First-principles data

URh₂Pb₂ (I4/mmm, tetragonal); HSE06; formation enthalpy: -0.32 eV/atom